{"formula": "monoclinic HfO₂ (P21/c) alloyed with Sc and P at 6.25% and 6.25% of the metal sites, respectively", "case": "0 GPa, Hf₂₈Sc₂P₂O₆₄ quasirandom supercell, single configuration", "xc": "LDA", "remark": "not checked against measurements", "calculated band-gap energy (counting any defect levels) [eV]": 3.8}
{"formula": "non-polar orthorhombic (Pbcn) HfO2 with Gd on 6.25% of the cation sites and compensating vacancies on 1.56% of the O sites", "case": "clamped to the polar phase's (111) plane at +3% biaxial strain, in its own lowest orientation, one quasi-random Hf30Gd2O63 cell", "xc": "HSE06 on r2SCAN+rVV10 geometries", "remark": "not checked against measurements; 4f levels left out", "calculated band-gap energy (counting any defect levels) [eV]": 5.1}